With HSE06, we obtain for ordered ZnSiAs0.5P1.5 [C2, No. 5] a calculated band gap of 1.89 eV.
Calculations on ZnMoO4 [P2/c] with r²SCANh yield a calculated band gap of 3.40 eV. When ZnMoO4 (P2/c) is measured, the band gap is 3.22 eV (wolframite).
Calculations on Ca5Ni3 [I4/mcm, No. 140] with r2SCAN yield a calculated band gap of 0.00 eV.
With HSE06, we obtain for ordered Al2Ge1.75Si0.25O7 [P1, No. 1] a calculated band gap of 5.75 eV.
With r²SCAN+rVV10, we obtain for K2CaPbO4 [P2/m] a calculated band gap of 1.70 eV.
With HSE06+D3, we obtain for K4BeAs2 [R-3m] a calculated band gap of 1.78 eV.
Calculations on Na2CuP [Cmcm, No. 63] with r²SCAN+rVV10 yield a calculated band gap of 0.79 eV.
With HSE06, we obtain for Cu16Mg8RhGe7Te32 [I-42m] a calculated band gap of 0.24 eV.